## tetragonal WPd4 (#87), cell parameters taken from WNi4
DFT-HSE06 results
density of states within about 0.2 eV of the Fermi energy: 0.468 states/eV per atom

## VRh3 (Pm-3m), +1.5% uniaxial strain along [111], other dimensions held
rev-vdW-DF2 results
density of states within about 0.2 eV of the Fermi energy: 0.626 states/eV per atom
mean magnitude of the group velocity on the Fermi surface: 4.712 10⁵ m/s
E_strain: 4.921 meV atom⁻¹
axial stress under uniaxial loading (tensile positive): 7.657 GPa

## InRuAs (P-62m)
optB88-vdW results
density of states within about 0.2 eV of the Fermi energy: 0.778 states/eV per atom

## cubic TiRhCuAl (#216)
DFT-HSE06 results
density of states within about 0.2 eV of the Fermi energy: 0.604 states/eV per atom
mean magnitude of the group velocity on the Fermi surface: 3.892 10⁵ m/s